Computed values

crystal, case, theory, remark, initial-state chemical shift of the In 1s binding energy from its mean in the defect-free film [eV], initial-state In 1s core-level shift (CLS) from the same atom's binding energy in the pristine structure [eV]
non-crystalline In–Ga–Zn oxide with [In]:[Ga]:[Zn] = 4:1:1, "In atom (bonded to 5 O; 3.90 Å from the defect) at an O vacancy (charge +2; the missing O was bonded to 3 In and 1 Zn; nearest metals In at 2.4 Å, In at 2.6 Å, Zn at 2.6 Å, In at 2.7 Å and In at 3.3 Å)", r2SCAN, "not checked against measurements; a learned potential made the glass; without the cell's charged background, about 0.2 eV higher per unit of positive charge; with the core hole its sign may differ", 0.24, -0.08
a-InGaZnO₄ model prepared by cooling at 3 K/ps, "In atom (bonded to 6 O; 2.77 Å from the defect) at interstitial H (charge +1; as a hydroxyl; nearest metals Ga at 2.3 Å, Ga at 2.7 Å, In at 2.8 Å, Zn at 2.9 Å and In at 3.0 Å)", r2SCAN, "not checked against measurements; a learned potential made the glass; includes a lasting rearrangement of the glass; without the cell's charged background, about 0.2 eV higher per unit of positive charge; with the core hole its sign may differ", 0.04, 0.29
non-crystalline In–Ga–Zn oxide with [In]:[Ga]:[Zn] = 2:2:1, "In atom (bonded to 6 O; 2.60 Å from the defect) at interstitial H (charge -1; as a hydroxyl; nearest metals Ga at 2.3 Å, In at 2.6 Å, In at 2.7 Å, Ga at 2.7 Å and In at 2.9 Å)", r2SCAN, "not checked against measurements; a learned potential made the glass; the structure isn't a minimum in HSE06; metals trap two of the electrons, and in HSE06 such forms are almost never as stable as charge +1; without the cell's charged background, about 0.2 eV higher per unit of positive charge; with the core hole its sign may differ", -0.24, -0.22
amorphous In-Ga oxide (In:Ga = 1:5), "In atom (bonded to 5 O; 3.73 Å from the defect) at an O vacancy (charge +2; the missing O was bonded to 1 In and 3 Ga; nearest metals In at 2.0 Å, Ga at 2.2 Å, Ga at 2.4 Å, Ga at 2.8 Å and Ga at 3.3 Å)", r2SCAN, "not checked against measurements; a learned potential made the glass; includes a lasting rearrangement of the glass; without the cell's charged background, about 0.2 eV higher per unit of positive charge; with the core hole its sign may differ", 0.62, 0.20
amorphous In-Ga-Zn oxide (In:Ga:Zn = 1:1:4), "In atom (bonded to 5 O; 3.14 Å from the defect) at an O vacancy holding one H (charge +1; as H on metal; the missing O was bonded to 1 In, 1 Ga and 1 Zn; nearest metals In at 1.8 Å, Zn at 2.5 Å, Ga at 2.6 Å, In at 3.2 Å and Zn at 3.4 Å)", r2SCAN, "not checked against measurements; a learned potential made the glass; without the cell's charged background, about 0.2 eV higher per unit of positive charge; with the core hole its sign may differ", 0.48, 0.12
non-crystalline In–Ga–Zn oxide with [In]:[Ga]:[Zn] = 5:1:6, "In atom (bonded to 4 O; to 5 O without the defect; 2.25 Å from the defect) at an O vacancy (charge +2; the missing O was bonded to 4 In; nearest metals In at 1.7 Å, In at 2.1 Å, In at 2.3 Å, In at 2.5 Å and Zn at 3.2 Å)", r2SCAN, "not checked against measurements; a learned potential made the glass; includes a lasting rearrangement of the glass; without the cell's charged background, about 0.2 eV higher per unit of positive charge; with the core hole its sign may differ", 0.51, 0.34
non-crystalline In–Ga–Zn oxide with [In]:[Ga]:[Zn] = 3:1:2, "In atom (bonded to 6 O; 2.77 Å from the defect) at interstitial H (charge -1; as a hydroxyl; nearest metals In at 2.3 Å, In at 2.4 Å, In at 2.4 Å, In at 2.8 Å and In at 2.9 Å)", r2SCAN, "not checked against measurements; a learned potential made the glass; it may ionize in a larger cell; metals trap two of the electrons, and in HSE06 such forms are almost never as stable as charge +1; without the cell's charged background, about 0.2 eV higher per unit of positive charge; with the core hole its sign may differ", -0.09, 0.01
non-crystalline In–Ga–Zn oxide with [In]:[Ga]:[Zn] = 1:1:2, "In atom (bonded to 5 O; to 6 O without the defect; 3.26 Å from the defect) at an O vacancy holding two H (charge 0; as two H on metals; the missing O was bonded to 3 In and 1 Zn; nearest metals In at 2.1 Å, Zn at 2.3 Å, In at 2.5 Å, In at 2.6 Å and Zn at 3.4 Å)", r2SCAN, not checked against measurements; a learned potential made the glass; includes a lasting rearrangement of the glass; with the core hole its sign may differ, 0.25, 0.28
non-crystalline In–Ga–Zn oxide with [In]:[Ga]:[Zn] = 5:1:3, "In atom (bonded to 5 O and 1 H; to 6 O without the defect; 1.98 Å from the defect) at an O vacancy holding one H (charge +1; as H on metal; the missing O was bonded to 2 In, 1 Ga and 1 Zn; nearest metals In at 2.0 Å, In at 2.2 Å, Zn at 2.5 Å, Ga at 2.8 Å and Zn at 3.6 Å)", r2SCAN, "not checked against measurements; a learned potential made the glass; the structure isn't a minimum in HSE06; without the cell's charged background, about 0.2 eV higher per unit of positive charge; with the core hole its sign may differ", 0.65, 0.27
a-In-Zn-O (cation ratio In:Zn = 5:1), "In atom (bonded to 5 O; to 4 O without the defect; 3.95 Å from the defect) at an O vacancy (charge +2; the missing O was bonded to 4 In; nearest metals In at 2.1 Å, In at 2.2 Å, In at 2.4 Å, In at 2.8 Å and In at 3.6 Å)", r2SCAN, "not checked against measurements; a learned potential made the glass; without the cell's charged background, about 0.2 eV higher per unit of positive charge; with the core hole its sign may differ", -0.37, -0.27
a-In-Ga-O (cation ratio In:Ga = 3:1), "In atom (bonded to 5 O; to 6 O without the defect; 2.45 Å from the defect) at an O vacancy (charge +2; the missing O was bonded to 2 In and 1 Ga; nearest metals In at 2.4 Å, In at 2.5 Å, Ga at 3.0 Å, In at 3.2 Å and Ga at 3.4 Å)", r2SCAN, "not checked against measurements; a learned potential made the glass; without the cell's charged background, about 0.2 eV higher per unit of positive charge; with the core hole its sign may differ", 0.65, 0.49
amorphous In-Zn oxide (In:Zn = 1:1), "In atom (bonded to 5 O and 1 H; to 6 O without the defect; 1.98 Å from the defect) at an O vacancy holding one H (charge +1; as H on metal; the missing O was bonded to 4 In; nearest metals In at 2.1 Å, In at 2.1 Å, In at 2.4 Å, In at 2.5 Å and In at 3.6 Å)", r2SCAN, "not checked against measurements; a learned potential made the glass; without the cell's charged background, about 0.2 eV higher per unit of positive charge; with the core hole its sign may differ", 0.43, 0.41
a-In-Ga-O (cation ratio In:Ga = 2:1), "In atom (neighbours O at 2.07, 2.10, 2.12, 2.26 and 2.36 Å; H at 1.87 Å; nearest metal Ga at 3.04 Å; 1.87 Å from the defect) at interstitial H (charge -1; as H on metal; nearest metals In at 1.9 Å, In at 2.0 Å, In at 2.4 Å, Ga at 2.7 Å and Ga at 3.2 Å)", r2SCAN, "not checked against measurements; a learned potential made the glass; usually not the lowest form at this charge; without the cell's charged background, about 0.2 eV higher per unit of positive charge; with the core hole its sign may differ", -0.23, 0.35
non-crystalline In–Ga–Zn oxide with [In]:[Ga]:[Zn] = 2:1:1, "In atom (bonded to 4 O; to 5 O without the defect; 3.56 Å from the defect) at interstitial H (charge -1; as a hydroxyl; nearest metals In at 2.6 Å, In at 2.6 Å, Ga at 2.6 Å, In at 3.0 Å and In at 3.1 Å)", r2SCAN, "not checked against measurements; a learned potential made the glass; it may ionize in a larger cell; metals trap two of the electrons, and in HSE06 such forms are almost never as stable as charge +1; includes a lasting rearrangement of the glass; without the cell's charged background, about 0.2 eV higher per unit of positive charge; with the core hole its sign may differ", 0.25, 0.03
a-In-Zn-O (cation ratio In:Zn = 1:2), "In atom (bonded to 6 O; 2.98 Å from the defect) at interstitial H (charge -1; as a hydroxyl; nearest metals In at 2.6 Å, Zn at 2.7 Å, In at 2.8 Å, Zn at 2.8 Å and Zn at 2.9 Å)", r2SCAN, "not checked against measurements; a learned potential made the glass; metals trap two of the electrons, and in HSE06 such forms are almost never as stable as charge +1; includes a lasting rearrangement of the glass; without the cell's charged background, about 0.2 eV higher per unit of positive charge; with the core hole its sign may differ", 0.03, -0.01
a-In-Zn-O (cation ratio In:Zn = 2:1), "In atom (bonded to 5 O; to 6 O without the defect; 2.35 Å from the defect) at an O vacancy (charge 0; the missing O was bonded to 3 In; nearest metals In at 1.4 Å, In at 2.1 Å, In at 2.4 Å, In at 3.3 Å and In at 3.3 Å)", r2SCAN, not checked against measurements; a learned potential made the glass; with the core hole its sign may differ, 0.23, 0.40
a-In-Zn-O (cation ratio In:Zn = 1:5), "In atom (bonded to 6 O; 2.85 Å from the defect) at an O vacancy (charge +2; the missing O was bonded to 2 In and 2 Zn; nearest metals In at 1.8 Å, Zn at 2.2 Å, Zn at 2.5 Å, In at 2.9 Å and Zn at 3.2 Å)", r2SCAN, "not checked against measurements; a learned potential made the glass; without the cell's charged background, about 0.2 eV higher per unit of positive charge; with the core hole its sign may differ", -0.20, -0.26
amorphous-phase In₂O₃, "In atom (bonded to 5 O; 3.95 Å from the defect) at an O vacancy (charge +2; the missing O was bonded to 4 In; nearest metals In at 2.2 Å, In at 2.4 Å, In at 2.4 Å, In at 2.7 Å and In at 4.0 Å)", r2SCAN, "not checked against measurements; a learned potential made the glass; without the cell's charged background, about 0.2 eV higher per unit of positive charge; with the core hole its sign may differ", -0.14, -0.03
non-crystalline In–Ga–Zn oxide with [In]:[Ga]:[Zn] = 3:1:1, "In atom (bonded to 6 O; to 5 O without the defect; 2.73 Å from the defect) at interstitial H (charge -1; as a hydroxyl; nearest metals In at 2.7 Å, In at 2.7 Å, In at 3.0 Å, In at 3.3 Å and In at 3.5 Å)", r2SCAN, "not checked against measurements; a learned potential made the glass; it may ionize in a larger cell; metals trap two of the electrons, and in HSE06 such forms are almost never as stable as charge +1; without the cell's charged background, about 0.2 eV higher per unit of positive charge; with the core hole its sign may differ", 0.31, 0.30
non-crystalline In–Ga–Zn oxide with [In]:[Ga]:[Zn] = 10:1:1, "In atom (bonded to 4 O; 2.98 Å from the defect) at an O vacancy (charge +2; the missing O was bonded to 3 In; nearest metals In at 2.3 Å, In at 2.5 Å, In at 3.0 Å, In at 3.2 Å and In at 3.5 Å)", r2SCAN, "not checked against measurements; a learned potential made the glass; without the cell's charged background, about 0.2 eV higher per unit of positive charge; with the core hole its sign may differ", 0.67, 0.57
amorphous In-Ga-Zn oxide (In:Ga:Zn = 1:3:2), "In atom (bonded to 5 O; 2.71 Å from the defect) at an O vacancy holding one H (charge +1; as H on metal; the missing O was bonded to 1 In and 2 Ga; nearest metals Ga at 1.9 Å, Ga at 1.9 Å, In at 2.7 Å, Zn at 3.4 Å and In at 3.5 Å)", r2SCAN, "not checked against measurements; a learned potential made the glass; without the cell's charged background, about 0.2 eV higher per unit of positive charge; with the core hole its sign may differ", 0.59, 0.29
non-crystalline In–Ga–Zn oxide with [In]:[Ga]:[Zn] = 1:2:1, "In atom (bonded to 5 O; 3.00 Å from the defect) at an O vacancy (charge +2; the missing O was bonded to 2 In and 1 Ga; nearest metals In at 2.4 Å, Ga at 2.6 Å, Ga at 2.8 Å, In at 3.0 Å and Ga at 3.2 Å)", r2SCAN, "not checked against measurements; a learned potential made the glass; without the cell's charged background, about 0.2 eV higher per unit of positive charge; with the core hole its sign may differ", 0.22, 0.20
amorphous In-Ga-Zn oxide (In:Ga:Zn = 3:2:1), "In atom (bonded to 5 O; 2.55 Å from the defect) at interstitial H (charge -1; as a hydroxyl; nearest metals In at 2.6 Å, In at 2.7 Å, In at 2.9 Å, In at 2.9 Å and Ga at 3.2 Å)", r2SCAN, "not checked against measurements; a learned potential made the glass; it may ionize in a larger cell; metals trap two of the electrons, and in HSE06 such forms are almost never as stable as charge +1; without the cell's charged background, about 0.2 eV higher per unit of positive charge; with the core hole its sign may differ", 0.26, 0.04
amorphous In-Ga-Zn oxide (In:Ga:Zn = 1:3:6), "In atom (bonded to 4 O; to 5 O without the defect; 3.82 Å from the defect) at an O vacancy holding one H (charge -1; as H on metal; the missing O was bonded to 1 Ga and 2 Zn; nearest metals Ga at 1.5 Å, Zn at 1.7 Å, Zn at 1.8 Å, Zn at 2.7 Å and Ga at 3.3 Å)", r2SCAN, "not checked against measurements; a learned potential made the glass; metals trap two of the electrons, and in HSE06 such forms are almost never as stable as charge +1; without the cell's charged background, about 0.2 eV higher per unit of positive charge; with the core hole its sign may differ", -0.03, -0.32